DFT results

formula  system  theory  result
aqueous [Ga(C5H10NO2S)(H2O)4]²⁺ ion  octahedral, singlet, ligand bound by 1 amine N and 1 carboxyl O; ligand, in any protonation state: L-methioninate  ωB97M-V/SMD//B3LYP-D4 with no outer waters  E(HOMO) -9.182 eV; LUMO level (possibly a diffuse orbital) 0.261 eV; continuum-model energy of solvation -1002.3 kJ/mol; molecular dipole moment referenced to the center of mass 26.16 D
aqueous-phase [VCl5(H2O)]−  octahedral coordination, spin doublet  ωB97M-V/SMD//B3LYP-D4 with no outer waters  E(HOMO) -9.673 eV; LUMO level (possibly a diffuse orbital) -2.130 eV; continuum-model energy of solvation -215.4 kJ/mol; molecular dipole moment referenced to the center of mass 6.51 D
aqueous [Cu(C2H8N2)3]²⁺ ion  octahedral, doublet, ligand bound by 6 amine N; ligand, in any protonation state: ethylenediamine  ωB97M-V/SMD//B3LYP-D4 with no outer waters  E(HOMO) -8.735 eV; LUMO level (possibly a diffuse orbital) 0.226 eV; continuum-model energy of solvation -733.7 kJ/mol; molecular dipole moment referenced to the center of mass 0.37 D
[RuO(C2O4)(H2O)3](aq)  octahedral, triplet, ligand bound by 2 carboxyl O; ligand, in any protonation state: oxalate  ωB97M-V/SMD//B3LYP-D4 with no outer waters  E(HOMO) -9.359 eV; LUMO level (possibly a diffuse orbital) -0.484 eV; continuum-model energy of solvation -264.1 kJ/mol; molecular dipole moment 22.12 D
aqueous [Rh(C6H5N3)(OH)(H2O)4]²⁺ ion  octahedral, singlet, ligand bound by 1 ring N, protonated at ring N; ligand, in any protonation state: benzotriazole  ωB97M-V/SMD//B3LYP-D4 with no outer waters  E(HOMO) -9.381 eV; LUMO level (possibly a diffuse orbital) -0.062 eV; continuum-model energy of solvation -847.2 kJ/mol; molecular dipole moment referenced to the center of mass 10.01 D
aqueous-phase [Rh(NH3)3(H2O)3]3+  geometry: octahedral, multiplicity: 1  ωB97M-V/SMD//B3LYP-D4 with no outer waters  E(HOMO) -11.462 eV; LUMO level (possibly a diffuse orbital) 0.094 eV; continuum-model energy of solvation -1905.3 kJ/mol; molecular dipole moment referenced to the center of mass 2.36 D
aqueous-phase [TiCl3(OH)(H2O)2]−  octahedral coordination, spin doublet  ωB97M-V/SMD//B3LYP-D4 with no outer waters  E(HOMO) -7.769 eV; LUMO level (possibly a diffuse orbital) 0.577 eV; continuum-model energy of solvation -290.5 kJ/mol; molecular dipole moment referenced to the center of mass 11.33 D
aqueous [Ti(C2H3O2)(H2O)5]²⁺  pentagonal bipyramidal, doublet, ligand bound by 2 carboxyl O; ligand, in any protonation state: acetate  ωB97M-V/SMD//B3LYP-D4 with no outer waters  E(HOMO) -9.262 eV; LUMO level (possibly a diffuse orbital) 0.294 eV; continuum-model energy of solvation -913.5 kJ/mol; molecular dipole moment referenced to the center of mass 12.47 D